Computed values

Rh in Fm-3m, Cd on Rh's site by RPBE + defect scattering theory => specific residual resistivity (dilute limit) 3.01 μΩ cm per at.%
tetragonal TiAl3 in I4/mmm, tetragonal, O trapped at a vacancy of Ti, O adjacent to 3 Al and 1 Ti, including the cost of creating the vacancy, H2O as O source with H2 as by-product, elemental reservoir for the removed Ti by r²SCAN (remark: not checked against measurements) => E_sol (no ZPE) 1.89 eV, zero-point-corrected energy of solution ΔE_sol 1.67 eV
surface reaction CH3C(N)CHO* + O* ⟶ CH3C(N)CO* + OH* on the Cu(111) slab by rev-vdW-DF2 => length of the breaking C-H bond in the transition state 1.46 Å, length of the forming H-O bond in the transition state 1.16 Å, imaginary frequency of the transition state (magnitude, rigid slab) 1094 cm-1, net atomic Bader charges summed over the adsorbate in the transition state -1.24 e, ΔE_ZPE‡ for the forward reaction -0.21 eV
wurtzite Al0.83Sc0.17N alloyed with In at 12.5% of the cation sites, fully relaxed, one Al34Sc8In6N48 SQS, lowest unconstrained polarization switching pathway found for 48 f.u. by r²SCAN (remark: not checked against measurements) => switching barrier E_b 72.6 meV per formula unit
substitutional N on the O site in amorphous Ga-Zn-O (Ga:Zn = 1:2), oxygen position formerly bound to one gallium (1.85 Å) and three zinc atoms (1.97, 2.02, 2.12 Å) by HSE (remark: a learned potential made the glass; not checked against measurements, and a related check on crystals missed; one site in one model) => O vacancy filling energy relative to ½N2 (q = 0 empty, q = -1 filled, E_F at the CBM, negative if exothermic) 0.37 eV, O vacancy filling energy relative to ½N2 (q = +2 empty, q = -1 filled, E_F at the CBM, negative if exothermic) -0.26 eV
the gas-phase reaction Zr(MeCp)(NH2)3 → Zr(MeCp)(NH2)2 + NH2 by ωB97M(2)//PBE0-D3(BJ) (remark: not checked against measurements) => reaction enthalpy for bond cleavage at 298 K 399.9 kJ mol⁻¹
clean AlAs(110), band of the antisymmetric deformation of CH3 bonded to C (6 modes per cell) at the reacting site after the step AsH2C(CH3)3(g) → AsHC(CH3)3* + H* (at two bonded surface atoms (bare Al and bare As)), computational cell 1.4 nm² in area by rev-vdW-DF2 (remark: the product may have lower forms) => intensity-weighted mean harmonic frequency 1435 cm-1
gaseous VO2Cl, name: chlorodioxovanadium by B2GP-PLYP-D3(BJ)//ωB97X-D3(BJ) (remark: not checked against measurements) => vertical electron affinity (VEA) 1.95 eV, adiabatic electron affinity 2.41 eV
dissociative attachment process e + SnFI → I⁻ + SnF in the gas phase by CCSD(T)//ωB97X-D3(BJ) (remark: not checked against measurements) => thermodynamic energy threshold E_thr at 0 K -0.20 eV
a-In–Ga–Zn–O with cation ratio In:Ga:Zn = 2:1:1, O atom (bonded to 2 In and 1 Ga; 2.73 Å from the defect) at interstitial H (charge +1; as a hydroxyl; nearest metals Ga at 2.4 Å, In at 2.5 Å, Zn at 2.6 Å, In at 2.6 Å and Zn at 3.0 Å) by r²SCAN (remark: such values missed their lab check; a learned potential made the glass) => ¹⁷O QCC (C_Q) 4.09 MHz, quadrupolar asymmetry 0.47
wurtzite ZnO in P63mc, hexagonal, substitutional Hf on the Zn site, defects of charge +2 at 1×10²⁰ cm⁻³, no scattering by free electrons or holes, mean over crystal directions by r2SCAN + T-matrix and Boltzmann transport (remark: this method missed its lab check on dopants that give free carriers; the change in the bonds probably reaches beyond the atoms calculated) => κ_L (300 K, defect mass perturbation only) 32.0 W m-1 K-1
amorphous MoO3 slab with a surface OH density of 4.1 per nm², modeling the native oxide on molybdenum, full inhibitor layer of acetic acid (bound by AcOH + OH* → C2H3O2* + H2O), supercell area 1.46 nm², surface density 4.1 molecules per nm² by optB88-vdW//r2SCAN+rVV10 (remark: r2SCAN+rVV10 missed its lab check on layers' densities and losses; one patch of a glass that a learned potential made; the full layer is unfavourable at 200 °C and 100 Pa) => mean ΔE_r per molecule 0.09 eV, ΔE_rxn for re-adsorbing the most weakly bound molecule 0.48 eV